DFT results

crystal	system	functional	remark	result
Mo diffusion along the (21-31) twin boundary in hcp Ru	-	RPBE	the same calculation in r2SCAN missed its lab check	vacancy-mediated migration barrier of substitutional Mo on Ru sites along [-12-1-3], as an Mo–vacancy pair 1.79 eV; migration barrier of the pair of substitutional Mo and a vacancy on Ru sites (in the plane, perpendicular to [-12-1-3]) 1.88 eV; barrier to molybdenum migration by an interstitial or interstitialcy mechanism along [-12-1-3] 1.24 eV; migration barrier of the Mo interstitial or interstitialcy (in the plane, perpendicular to [-12-1-3]) 1.68 eV
Mo diffusion along the coincidence interface of Ru(0001) with Ta-terminated WC-type TaN(0001)	coincidence-site match of 16:13 surface cells, θ = 13.9°, TaN strain 2.2%, 2.2%	PBEsol	the same calculation in r2SCAN missed its lab check; an idealized interface; metastable, as the host can rebuild around the defect	vacancy-mediated migration barrier of substitutional Mo on Ru sites along [2-1-10], as an Mo–vacancy pair 2.86 eV; vacancy-mediated migration barrier of substitutional Mo on Ru sites along [01-10], as an Mo–vacancy pair 2.86 eV